Simulation summary

Formula  Space group  Case  Theory  Result
Sn4AsSeS2  P2/m  neutral S-on-As antisite, 32-atom cell  HSE06  DOS within ~0.4 eV of EF 0.260 states/eV per atom
CuGeO3  -  sheet  optPBE-vdW  electron affinity 6.2 eV
CoAu2Ga2  No. 156  -  r²SCAN  DOS within ~0.4 eV of EF 0.444 states/eV per atom; spin polarization near the Fermi level -30.98 %; maximum site-projected spin moment 1.760 Bohr magnetons
CsCuS  No. 63  P substitutional on S (P_{S}), 1 in 12  DD-RSH-CAM  calculated energy separation between the highest filled and lowest empty states 2.603 eV; net μ_spin per cell 1 Bohr magnetons; maximum site-projected spin moment 0.348 Bohr magnetons